Calculated properties

Calculations on Mn5Ga in Cmmm with MS-B86bl (remark: doubtful) yield a density of states N(E) averaged over approximately EF ± 0.2 eV of 0.902 states/eV per atom, a spin polarization around the Fermi energy of 13.42 % and a max. atomic spin moment ms of 2.903 μB.

Calculations on BeTe in F-43m (+2.4% uniaxial strain along [110], other dimensions held) with PET-MAD-S 1.6 (machine-learned potential) yield an energy relative to the unstrained structure of 4.502 meV per atom and a uniaxial stress σ (positive in tension) of 2.556 GPa.

Calculations on RuO4 in C2/c (+2% biaxial strain in the (001) plane) with PET-OMAD-S+D3(BJ) (machine-learned potential) yield an energy relative to the unstrained structure of 0.832 meV per atom and a half-trace of the in-plane stress tensor (compression negative) of 0.413 GPa.

With r2SCAN meta-GGA, we obtain for Ag2ZnSi2 in C2/m a bulk modulus K of 84 GPa.

Calculations on Ta2MnCuPt12 in I4/mmm (+0.5% biaxial strain in the (001) plane) with PET-OMat-S (machine-learned potential) yield an energy relative to the unstrained structure of 0.649 meV per atom and a half-trace of the in-plane stress tensor (compression negative) of 1.325 GPa.

With LAK, we obtain for MgScNO in Pbcm a me* of 0.71 m₀.

Calculations on CsRbBr2F4 in R-3m with HSE06 hybrid DFT yield an enthalpy of formation of -1.79 eV/atom.

With rev-vdW-DF2, we obtain for α-GeSe in Pnma (+3% biaxial strain in the (001) plane) an energy relative to the unstrained structure of 4.376 meV per atom and a half-trace of the in-plane stress tensor (compression negative) of 0.995 GPa.

Calculations on MgCdZn4O6 in P3 (+1.5% biaxial strain in the (0001) plane) with r2SCAN meta-GGA yield an atomic volume of 12.7 Å³ per atom.

Calculations on InGa6N5As2 in R3m with MACE-MPA-0 (machine-learned potential) (remark: without LO-TO splitting) yield a highest optical phonon frequency at Γ of 660 cm^-1.

With PBEsol+SOC, we obtain for GdCuSTe in R-3m a max. atomic spin moment ms of 6.704 μB and a magnitude of the largest atomic orbital magnetic moment of 0.066 μB.

With DFT (PBEsol), we obtain for SiSn in P63mc an atomic volume of 26.9 Å³ per atom.

With HISS+SOC, we obtain for NbF4 in I4/mmm a calculated band gap of 0.00 eV.

With r2SCAN meta-GGA, we obtain for BaTaO3 in Pm-3m (on the lattice of BaPuO3) a density of states N(E) averaged over approximately EF ± 0.2 eV of 0.326 states/eV per atom.

Calculations on NiMoSb2 in P63/mmc with optB86b-vdW yield a density of states N(E) averaged over approximately EF ± 0.2 eV of 0.482 states/eV per atom.

Calculations on Ti4Al2CN in P-31m with r2SCAN meta-GGA yield an atomic volume of 13.5 Å³ per atom.

With rev-vdW-DF2, we obtain for CF4 in Fdd2 an enthalpy of formation of -1.86 eV/atom.

Calculations on Fe4Co3 in I4/mmm with r2SCAN meta-GGA yield a density of states N(E) averaged over approximately EF ± 0.2 eV of 0.462 states/eV per atom, a spin polarization around the Fermi energy of -43.77 % and a max. atomic spin moment ms of 2.963 μB.

Calculations on InGaNAs in Pm with DFT-LDA yield an atomic volume of 18.4 Å³ per atom.

Calculations on In2AlN2Sb in P-3m1 with HSE06 hybrid DFT yield a calculated band gap of 0.00 eV.

Calculations on SnSi7C2Ge6 in R3m (-1.6% biaxial strain in the (0001) plane) with BEEF-vdW yield an energy relative to the unstrained structure of 6.403 meV per atom and a half-trace of the in-plane stress tensor (compression negative) of -3.260 GPa.

Calculations on Sr5PbS6 in P-31m with GAM yield an elastic Debye temperature θD of 284.2 K.

With PET-OMAD-S (machine-learned potential), we obtain for Rb2AgP in Cmcm a lowest zone-centre optic mode frequency (negative when imaginary) of 57.64 cm^-1.

With HSE06 hybrid DFT, we obtain for HfTi3SiC2 in Cmcm an enthalpy of formation of -0.90 eV/atom.

Calculations on KSbI4 in C2/m with HSE06+D3(BJ) yield a calculated band gap of 2.03 eV.

With r2SCAN meta-GGA, we obtain for PbB2S4 in I422 (remark: doubtful) a me* of 1.18 m₀.

With rVV10, we obtain for Co2AlSi in Fm-3m (spins ferromagnetic) a bulk modulus K of 201 GPa.

Calculations on CsBrF2 in P63/mmc (on the lattice of CsIF2) with HSE06+BSE yield an exciton binding energy (lowest direct state) of 4.229 eV and a first bright exciton energy EX of 2.929 eV.

Calculations on HAlS2 in Pmn21 with rev-vdW-DF2 yield an atomic volume of 16.2 Å³ per atom.

Calculations on Mn5Fe6Si in Immm with r2SCAN meta-GGA yield a density of states N(E) averaged over approximately EF ± 0.4 eV of 1.028 states/eV per atom, a spin polarization around the Fermi energy of 13.71 % and a max. atomic spin moment ms of 2.398 μB.

With r2SCAN meta-GGA, we obtain for In2Ga2AsSb3 in R-3m a crystal density of 6.819 g/cm3, a mean nearest-neighbor separation of 2.832 Å, a cell length a of 4.069 Å, a cell parameter along the c axis of 41.24 Å and an avg. NN distance at the As site (6 neighbors) of 2.828 Å.

With r2SCAN meta-GGA, we obtain for MgMn3Hg2Te6 in C2 (on the lattice of MgCd3Hg2Te6) a max. atomic spin moment ms of 4.464 μB.